Computed values

r²SCAN predicts that an In atom (bonded to 5 O; 3.90 Å from the defect) at an O vacancy holding two H (charge +2; as one H on metal and a hydroxyl; the missing O was bonded to 2 In, 1 Ga and 1 Zn; nearest metals Zn at 2.0 Å, Ga at 2.1 Å, In at 2.6 Å, In at 2.7 Å and Ga at 3.3 Å) in low-density a-InGaZnO4 (ρ = 4.75 g/cm³) (remark: such values missed their lab check, which had only other elements; a learned potential made the glass; the sign means little, as η is near 1) has a C_Q(¹¹⁵In) of -178 MHz and a ηQ of 0.99.
RPBE//rev-vdW-DF2 predicts that RuF* on N-precovered Ru(0001), 5.9 N nm⁻² (A = 1.02 nm²) (remark: the same calculation in rev-vdW-DF2 missed its lab check on clean surfaces) has a formation energy relative to Ru(s), HF(g) and H2(g) of 0.86 eV and a coverage-induced change in adsorption energy from the clean surface (positive if weaker) of 0.59 eV.